DFT results

BaGaAlSe$_4$ in P4/nbm by r2SCAN+rVV10 => per-atom electron population of the occupied Se(4p) states 4.8, VBM-referenced center of mass of the occupied Se 4p partial DOS -1.61 eV
Y$_6$GeAs$_2$Se$_3$ in C2/m by DFT-r2SCAN => elastic shear modulus 52.4 GPa, elastic modulus 129 GPa, lateral contraction ratio ν 0.23, ρ$_{calc}$ 5.59 g cm⁻³, incompressibility K 78.4 GPa, universal elastic anisotropy index 0.60
CsSbO(OH)$_4$ in P$\bar{1}$ by DFT-r2SCAN => mean Bader effective charge Q$_B$ of Cs 0.90 e, mean Bader effective charge Q$_B$ of Sb 3.07 e, mean Bader effective charge Q$_B$ of O -1.29 e, mean Bader effective charge Q$_B$ of H 0.62 e
BaZrAs$_2$ in R3m by r2SCAN+rVV10 => interband contribution to ε$_2$ at 0.5 eV 2.9, interband contribution to ε$_2$ at 0.75 eV 5.8, interband contribution to ε$_2$ at 1 eV 15, interband contribution to ε$_2$ at 1.25 eV 18, interband contribution to ε$_2$ at 1.5 eV 16, interband contribution to ε$_2$ at 2 eV 8.3